Simulation summary

TiMnAs (space group P-62m) was studied in r²SCAN, where its ⟨V_Bader⟩(Ti) equals 10.8 Å3, its ⟨V_Bader⟩(Mn) equals 12.8 Å3 and its ⟨V_Bader⟩(As) equals 20.4 Å3.

Tl2Y2PaS6 (space group C2/m) was studied in r2SCAN+rVV10, where its ⟨V_Bader⟩(Tl) equals 31.7 Å3, its ⟨V_Bader⟩(Y) equals 14.5 Å3, its ⟨V_Bader⟩(Pa) equals 20.1 Å3 and its ⟨V_Bader⟩(S) equals 31.7 Å3.

Within r²SCAN, Ba2BiRuO6 (space group P63/mmc) is found to have a ⟨V_Bader⟩(Ba) of 24.6 Å3, a ⟨V_Bader⟩(Bi) of 16.2 Å3, a ⟨V_Bader⟩(Ru) of 9.7 Å3 and a ⟨V_Bader⟩(O) of 14.3 Å3.

Ca2Pd3Bi5 (space group Cmc21) was studied in r2SCAN+rVV10, where its ⟨V_Bader⟩(Ca) equals 14.9 Å3, its ⟨V_Bader⟩(Pd) equals 23.1 Å3 and its ⟨V_Bader⟩(Bi) equals 29.8 Å3.

Within r²SCAN, NiAuSn2 (space group Pmmn) is found to have a ⟨V_Bader⟩(Ni) of 13.8 Å3, a ⟨V_Bader⟩(Au) of 25.0 Å3 and a ⟨V_Bader⟩(Sn) of 20.7 Å3.

CsMg4SbAs2 (space group P4/mmm) was studied in r2SCAN+rVV10, where its ⟨V_Bader⟩(Cs) equals 40.7 Å3, its ⟨V_Bader⟩(Mg) equals 7.3 Å3, its ⟨V_Bader⟩(Sb) equals 54.4 Å3 and its ⟨V_Bader⟩(As) equals 51.3 Å3.

Ca4AuGa (space group C2/c) was studied in r²SCAN, where its ⟨V_Bader⟩(Ca) equals 19.5 Å3, its ⟨V_Bader⟩(Au) equals 59.1 Å3 and its ⟨V_Bader⟩(Ga) equals 48.4 Å3.

Within r²SCAN, CrMn3Ni12 (space group P4/mmm) is found to have a ⟨V_Bader⟩(Cr) of 9.7 Å3, a ⟨V_Bader⟩(Mn) of 10.0 Å3 and a ⟨V_Bader⟩(Ni) of 11.5 Å3.

Sr2RhAuC (space group P4/mmm) was studied in r²SCAN, where its ⟨V_Bader⟩(Sr) equals 18.9 Å3, its ⟨V_Bader⟩(Rh) equals 26.5 Å3, its ⟨V_Bader⟩(Au) equals 36.2 Å3 and its ⟨V_Bader⟩(C) equals 14.7 Å3.

Within r2SCAN+U, LaCoB5O10 (space group P21/c) is found to have a ⟨V_Bader⟩(La) of 17.3 Å3, a ⟨V_Bader⟩(Co) of 10.0 Å3, a ⟨V_Bader⟩(B) of 1.3 Å3 and a ⟨V_Bader⟩(O) of 12.6 Å3.

Sc4Se3S2 (space group C2/m) was studied in r²SCAN, where its ⟨V_Bader⟩(Sc) equals 10.9 Å3, its ⟨V_Bader⟩(Se) equals 30.6 Å3 and its ⟨V_Bader⟩(S) equals 29.2 Å3.

BaCuPaSe4 (space group P21/m) was studied in r2SCAN+rVV10, where its ⟨V_Bader⟩(Ba) equals 27.1 Å3, its ⟨V_Bader⟩(Cu) equals 13.2 Å3, its ⟨V_Bader⟩(Pa) equals 20.3 Å3 and its ⟨V_Bader⟩(Se) equals 29.7 Å3.

Within r²SCAN, Rh2AuIn2 (space group P4/mbm) is found to have a ⟨V_Bader⟩(Rh) of 17.7 Å3, a ⟨V_Bader⟩(Au) of 21.5 Å3 and a ⟨V_Bader⟩(In) of 15.5 Å3.

Within r2SCAN+rVV10, C15H12Cl2O2 (space group P-1) is found to have a ⟨V_Bader⟩(C) of 9.8 Å3, a ⟨V_Bader⟩(H) of 6.0 Å3, a ⟨V_Bader⟩(O) of 17.1 Å3 and a ⟨V_Bader⟩(Cl) of 29.5 Å3.

ordered Hg0.5Zn0.5O (space group I-42d) was studied in r²SCAN, where its ⟨V_Bader⟩(Hg) equals 20.5 Å3, its ⟨V_Bader⟩(Zn) equals 10.6 Å3 and its ⟨V_Bader⟩(O) equals 13.2 Å3.

HfPd8Zn2 (space group C2/m) was studied in r²SCAN, where its ⟨V_Bader⟩(Hf) equals 12.2 Å3, its ⟨V_Bader⟩(Pd) equals 16.3 Å3 and its ⟨V_Bader⟩(Zn) equals 11.5 Å3.

β-strontium disilicide (space group I41/amd) was studied in r²SCAN, where its ⟨V_Bader⟩(Sr) equals 18.7 Å3 and its ⟨V_Bader⟩(Si) equals 24.8 Å3.

Within r²SCAN, MnPdZn2 (space group I4/mmm) is found to have a ⟨V_Bader⟩(Mn) of 11.9 Å3, a ⟨V_Bader⟩(Pd) of 18.4 Å3 and a ⟨V_Bader⟩(Zn) of 13.2 Å3.

Within r²SCAN, K2Pa(PO4)2 (space group P-3) is found to have a ⟨V_Bader⟩(K) of 20.6 Å3, a ⟨V_Bader⟩(Pa) of 17.9 Å3, a ⟨V_Bader⟩(P) of 2.8 Å3 and a ⟨V_Bader⟩(O) of 17.6 Å3.

Sr2Ir4SnSb3 (space group P-4m2) was studied in r²SCAN, where its ⟨V_Bader⟩(Sr) equals 18.1 Å3, its ⟨V_Bader⟩(Ir) equals 24.9 Å3, its ⟨V_Bader⟩(Sn) equals 19.0 Å3 and its ⟨V_Bader⟩(Sb) equals 21.5 Å3.

Within r²SCAN, Co2Pd9Cu (space group P4/mmm) is found to have a ⟨V_Bader⟩(Co) of 10.9 Å3, a ⟨V_Bader⟩(Pd) of 15.3 Å3 and a ⟨V_Bader⟩(Cu) of 11.3 Å3.

Fe3V5O16 (space group P2) was studied in r2SCAN+U, where its ⟨V_Bader⟩(Fe) equals 7.6 Å3, its ⟨V_Bader⟩(V) equals 6.5 Å3 and its ⟨V_Bader⟩(O) equals 11.4 Å3.

Within r2SCAN+rVV10, AgPdBr5 (space group C2/c) is found to have a ⟨V_Bader⟩(Ag) of 19.1 Å3, a ⟨V_Bader⟩(Pd) of 15.3 Å3 and a ⟨V_Bader⟩(Br) of 30.8 Å3.

Within r2SCAN+U, CaYFe2O6 (space group Pmn21) is found to have a ⟨V_Bader⟩(Ca) of 11.1 Å3, a ⟨V_Bader⟩(Y) of 12.0 Å3, a ⟨V_Bader⟩(Fe) of 7.1 Å3 and a ⟨V_Bader⟩(O) of 12.2 Å3.